DFT results

Crystal; System; Theory; Remark; Result
the reaction SiClF2* → SiClF* + F* on Si/Ti-terminated C54-TiSi2(131) (axes a < b < c); -; harmonic transition-state theory on r2SCAN+rVV10//rev-vdW-DF2; the same calculation in rev-vdW-DF2 missed its lab check on barriers; "log10 kf(200 °C) in s⁻¹ 7.0; log10 kf(300 °C) in s⁻¹ 8.0; log10 kf(400 °C) in s⁻¹ 8.6; base-10 logarithm of the per-site reverse rate constant in s⁻¹ at 300 °C and unit coverages 4.0"
elementary step SiH4* → SiH3* + H* on N(CH3)2-covered Mo(110) with 4.5 preadsorbed N(CH3)2 per nm²; 1.12 nm² surface supercell; harmonic transition-state theory on RPBE//rev-vdW-DF2; "the layer rearranges into a higher form than its reference, and a lower one may exist; an adsorbed state may be short-lived; it may split as it lands"; "log10 kf(200 °C) in s⁻¹ 12.2; log10 kf(300 °C) in s⁻¹ 12.4; log10 kf(400 °C) in s⁻¹ 12.6"
the reaction CH3CH2CH2C* → CH2CH2CH2C* + H* on Ir(211); -; harmonic transition-state theory on r2SCAN+rVV10//rev-vdW-DF2; the same calculation in rev-vdW-DF2 missed its lab check on barriers; "log10 kf(200 °C) in s⁻¹ 10.9; log10 kf(300 °C) in s⁻¹ 11.1; log10 kf(400 °C) in s⁻¹ 11.3; base-10 logarithm of the per-site reverse rate constant in s⁻¹ at 300 °C and unit coverages 3.5"
cleavage of hydrogen from surface-bound CH3CCHCCH3, with CH3CCHCCH2 and H both staying adsorbed, on θ-CuAl2(001) terminated by aluminum; -; harmonic transition-state theory on optB88-vdW//rev-vdW-DF2; the same calculation in rev-vdW-DF2 missed its lab check on barriers; "log10 kf(200 °C) in s⁻¹ 1.8; log10 kf(300 °C) in s⁻¹ 3.7; log10 kf(400 °C) in s⁻¹ 5.0; base-10 logarithm of the per-site reverse rate constant in s⁻¹ at 300 °C and unit coverages 3.2"
conversion of Si2H6* and I* into SiH3SiH2* and HI* over the silicon-terminated (10-11) facet of hexagonal MoSi2; -; harmonic transition-state theory on r2SCAN+rVV10//rev-vdW-DF2; "the same calculation in rev-vdW-DF2 missed its lab check on barriers; the surface itself rearranges"; "log10 k_fwd (s⁻¹ per site, unit coverages) at 200 °C -3.2; log10 k_fwd (s⁻¹ per site, unit coverages) at 300 °C -0.6; log10 k_fwd (s⁻¹ per site, unit coverages) at 400 °C 1.2"
the reaction SiI2CH3* → SiICH3* + I* on Cu(111); -; harmonic transition-state theory on RPBE//rev-vdW-DF2; "the saddle is mainly another motion than the bond's breaking; further bonds break past the saddle"; "log10 kf(200 °C) in s⁻¹ 8.3; log10 kf(300 °C) in s⁻¹ 9.4; log10 kf(400 °C) in s⁻¹ 9.9; base-10 logarithm of the per-site reverse rate constant in s⁻¹ at 300 °C and unit coverages 13.1"
CH3O* ⟶ HCHO* + H* at the Ni-terminated (100) facet of δ-phase Ni2Si (lattice constants b < a < c); -; harmonic transition-state theory on r2SCAN+rVV10//rev-vdW-DF2; the same calculation in rev-vdW-DF2 missed its lab check on barriers; "log10 kf(200 °C) in s⁻¹ 3.5; log10 kf(300 °C) in s⁻¹ 5.1; log10 kf(400 °C) in s⁻¹ 6.3; base-10 logarithm of the per-site reverse rate constant in s⁻¹ at 300 °C and unit coverages 9.7"
COOH* → CO* + OH* on Al/Ni-terminated NiAl(110); -; harmonic transition-state theory on RPBE//rev-vdW-DF2; -; "log10 kf(200 °C) in s⁻¹ 7.6; log10 kf(300 °C) in s⁻¹ 8.5; log10 kf(400 °C) in s⁻¹ 9.2; base-10 logarithm of the per-site reverse rate constant in s⁻¹ at 300 °C and unit coverages 1.1"
surface reaction cyclo[CH(SiCl2)CHCHCHCH](ads) → cyclo[CH(SiCl)CHCHCHCH](ads) + Cl(ads) on NiSi(111) with mixed Ni/Si termination; -; harmonic transition-state theory on optB88-vdW//rev-vdW-DF2; the same calculation in rev-vdW-DF2 missed its lab check on barriers; "log10 kf(200 °C) in s⁻¹ 12.7; log10 kf(300 °C) in s⁻¹ 12.9; log10 kf(400 °C) in s⁻¹ 13.0; base-10 logarithm of the per-site reverse rate constant in s⁻¹ at 300 °C and unit coverages 10.5"
the reaction Ta(CH3O)* + H* → Ta* + CH3OH* on Al-terminated Al3Ta(110); -; harmonic transition-state theory on optB88-vdW//rev-vdW-DF2; "the same calculation in rev-vdW-DF2 missed its lab check on barriers; only an estimate, as no saddle converged"; "log10 k_fwd (s⁻¹ per site, unit coverages) at 200 °C -8.9; log10 k_fwd (s⁻¹ per site, unit coverages) at 300 °C -5.1; log10 k_fwd (s⁻¹ per site, unit coverages) at 400 °C -2.5; base-10 logarithm of the per-site reverse rate constant in s⁻¹ at 300 °C and unit coverages 9.1"
elementary step Rh(C2H4)(acac)* → Rh(C2H4)* + acac* over the Rh(111) slab; acac: acetylacetonate; harmonic transition-state theory on r2SCAN+rVV10//rev-vdW-DF2; "the same calculation in rev-vdW-DF2 missed its lab check on barriers; the slab's lower magnetic state isn't used"; "log10 kf(200 °C) in s⁻¹ 9.6; log10 kf(300 °C) in s⁻¹ 10.2; log10 kf(400 °C) in s⁻¹ 10.7; base-10 logarithm of the per-site reverse rate constant in s⁻¹ at 300 °C and unit coverages 10.7"
reaction cod* → cyclo[CCH2CH2CHCHCH2CH2CH]* + H* on Ru(0001); cod: 1,5-cyclooctadiene; harmonic transition-state theory on RPBE//rev-vdW-DF2; -; "log10 kf(200 °C) in s⁻¹ 11.8; log10 kf(300 °C) in s⁻¹ 12.0; log10 kf(400 °C) in s⁻¹ 12.2; base-10 logarithm of the per-site reverse rate constant in s⁻¹ at 300 °C and unit coverages 8.1; log10 of the reaction probability per gas-surface collision at 300 °C -5.1"
reaction W((CH3)3CN)(N(CH3)2)* → W((CH3)3CN)* + N(CH3)2* on Si-terminated tetragonal WSi2(112); -; harmonic transition-state theory on r2SCAN+rVV10//rev-vdW-DF2; the same calculation in rev-vdW-DF2 missed its lab check on barriers; "log10 kf(200 °C) in s⁻¹ 6.9; log10 kf(300 °C) in s⁻¹ 8.1; log10 kf(400 °C) in s⁻¹ 8.9; base-10 logarithm of the per-site reverse rate constant in s⁻¹ at 300 °C and unit coverages 6.6"
dissociation of adsorbed SiF2 into SiF* and F* on Si-terminated Mo3Si(110); -; harmonic transition-state theory on optB88-vdW//rev-vdW-DF2; the same calculation in rev-vdW-DF2 missed its lab check on barriers; "log10 kf(200 °C) in s⁻¹ 5.4; log10 kf(300 °C) in s⁻¹ 6.6; log10 kf(400 °C) in s⁻¹ 7.4; base-10 logarithm of the per-site reverse rate constant in s⁻¹ at 300 °C and unit coverages 8.3; log10 of the reaction probability per gas-surface collision at 300 °C 0.0"
Cp(ads) → cyclo[CCHCHCHCH](ads) + H(ads) on the Si-terminated (111) surface of CoSi2; -; harmonic transition-state theory on RPBE//rev-vdW-DF2; -; "log10 kf(200 °C) in s⁻¹ 7.9; log10 kf(300 °C) in s⁻¹ 9.0; log10 kf(400 °C) in s⁻¹ 9.7; base-10 logarithm of the per-site reverse rate constant in s⁻¹ at 300 °C and unit coverages 6.5"
elementary step AlH(CH3)2* + TiCl4* → AlH(CH3)2Cl* + TiCl3* on the Al-terminated (110) surface of γ-TiAl; -; harmonic transition-state theory on RPBE//rev-vdW-DF2; -; "log10 k_fwd (s⁻¹ per site, unit coverages) at 200 °C 5.8; log10 k_fwd (s⁻¹ per site, unit coverages) at 300 °C 7.3; log10 k_fwd (s⁻¹ per site, unit coverages) at 400 °C 8.3"